{"formula": "Pb3SnS3Se", "sg": "R3m", "case": "neutral Pb-on-Se antisite, 32-atom cell", "xc": "r2SCAN meta-GGA", "mean outward shift of the defect site's first shell of neighbours [Å]": 0.070, "largest shift of a host atom [Å]": 0.138}